Calculated properties

1. B₂NAs [R3m], on the lattice of B2NP: HSE06 hybrid DFT D(E) averaged from about 0.2 eV below to about 0.2 eV above EF 0.036 states/eV per atom
2. LaP2O4I [P4/mmm]: DFT-LDA D(E) averaged from about 0.2 eV below to about 0.2 eV above EF 0.208 states/eV per atom
3. CrCu₅ [Cmmm]: r2SCAN+rVV10 (remark: not the ground state) D(E) averaged from about 0.2 eV below to about 0.2 eV above EF 0.407 states/eV per atom, spin polarization near EF -4.02 %, maximum site-projected spin moment 3.506 μB
4. Sc2ZrZnCu2Al3 [Amm2]: DFT (PBEsol) (remark: doubtful: the average over energy may be far from the value at the Fermi level itself, and can even change the other way) D(E) averaged from about 0.2 eV below to about 0.2 eV above EF 0.580 states/eV per atom
5. CoTe₅ [P2/m]: BEEF-vdW (remark: doubtful) D(E) averaged from about 0.2 eV below to about 0.2 eV above EF 0.523 states/eV per atom
6. NiAl₅ [C2/m]: DFT (PBEsol) D(E) averaged from about 0.2 eV below to about 0.2 eV above EF 0.387 states/eV per atom, Voigt–Reuss–Hill shear modulus 45.29 GPa, VRH-averaged elastic modulus E 119.1 GPa, direction-averaged ωp 7.408 eV, direction-averaged ρλ 9.011 10⁻¹⁶ Ω m², Voigt-Reuss-Hill Poisson ratio ν_VRH 0.315
7. MoAs [P4/nmm]: N12 D(E) averaged from about 0.2 eV below to about 0.2 eV above EF 0.524 states/eV per atom, ⟨vF⟩ 5.213 10⁵ m/s, direction-averaged ωp 5.624 eV, intraband plasma energy for polarisation parallel to the basal plane 5.842 eV, unscreened plasma frequency along c 5.161 eV, direction-averaged ρλ 9.501 10⁻¹⁶ Ω m²
8. VRh [P2/m], +1% biaxial strain in the (001) plane: vdW-DF3-opt2 D(E) averaged from about 0.2 eV below to about 0.2 eV above EF 0.771 states/eV per atom, total energy per atom referenced to zero strain 3.668 meV atom⁻¹, half-trace of the in-plane stress tensor (compression negative) 4.234 GPa
9. SrPt3Tl2 [P6/mmm]: HSEsol+SOC D(E) averaged from about 0.2 eV below to about 0.2 eV above EF 0.268 states/eV per atom
10. AgAuSn [R3̄m]: AM05 D(E) averaged from about 0.2 eV below to about 0.2 eV above EF 0.291 states/eV per atom, E − E(F4̄3m) -34.31 meV atom⁻¹
11. RuPdGa₂ [Fm3̄m]: PBEsol+SOC D(E) averaged from about 0.2 eV below to about 0.2 eV above EF 0.434 states/eV per atom, ⟨vF⟩ 4.844 10⁵ m/s
12. LaC₂ [I4/mmm], on the lattice of EuC2: DFT (PBEsol) D(E) averaged from about 0.2 eV below to about 0.2 eV above EF 0.306 states/eV per atom, ⟨vF⟩ 7.784 10⁵ m/s